Calculated properties

hcp Re [P63/mmc] by DFT (LDA) -> near-Fermi-level density of states (DOS, window half-width ≈ 0.2 eV) 0.771 states/eV per atom
Ir3PtGeSi3 [Pm] by DFT-PBE -> near-Fermi-level density of states (DOS, window half-width ≈ 0.2 eV) 0.254 states/eV per atom
HfZr2MoC2N2 [Cm] by revTPSS -> near-Fermi-level density of states (DOS, window half-width ≈ 0.2 eV) 0.487 states/eV per atom
FeNi3 [R-3m], +3% biaxial strain in the (0001) plane by DFT-PBE -> near-Fermi-level density of states (DOS, window half-width ≈ 0.2 eV) 1.252 states/eV per atom, average Fermi velocity 2.596 10⁵ m/s, spin polarization P close to the Fermi level -72.56 %, largest single-site spin moment (m_max) 2.611 Bohr magnetons [measured: unstrained Fe0.25Ni0.75 (Pm-3m): ordered moment = 3.1 μB (single crystal, for Fe, 300 K, atomically ordered, neutron scattering)]
V2H [C2/m] by optB88-vdW -> near-Fermi-level density of states (DOS, window half-width ≈ 0.2 eV) 0.734 states/eV per atom, average Fermi velocity 3.351 10⁵ m/s
ZnTe [P63/mmc], on the lattice of MnTe by DFT-r2SCAN -> near-Fermi-level density of states (DOS, window half-width ≈ 0.2 eV) 0.240 states/eV per atom, average Fermi velocity 4.795 10⁵ m/s
Zn2AgCo [P4/mmm], +1% biaxial strain in the (001) plane, other dimensions held by DFT-PBEsol (remark: doubtful) -> near-Fermi-level density of states (DOS, window half-width ≈ 0.2 eV) 0.506 states/eV per atom
Ni2In-type NiFeGe, +2.4% biaxial strain in the (11-20) plane, other dimensions held by DFT (LDA) -> near-Fermi-level density of states (DOS, window half-width ≈ 0.2 eV) 1.165 states/eV per atom, spin polarization P close to the Fermi level -50.41 %, largest single-site spin moment (m_max) 1.802 Bohr magnetons